Simulation summary

Within r2SCAN+U, CuTi2O5 (C2/c, monoclinic) is found to have a total magnetic moment per atom of 0.00 μB per atom.
Within r²SCAN, Ru2Ir3(11-3) (C2/c, monoclinic) is found to have a workfunction of 5.26 eV.